{"compound": "bare β-Ga2O3(010)", "system": "surface Ga atom (bonded to 3 O, and to O of the adsorbate; level with the adsorbate-free surface's top heavy atom; one of 2 alike) beside reacted H2O2 (split into O2 (on Ga) and 2 × H (on O)), coverage 0.73 per nm²", "method": "r²SCAN+rVV10", "remark": "the surface is metastable, as it has a lower form; other products may be lower", "minimum bond distance r_min(Ga–O) [Å]": 1.84, "largest bonded Ga–O distance [Å]": 1.88, "Ga–O bond length to the adsorbate [Å]": 1.87}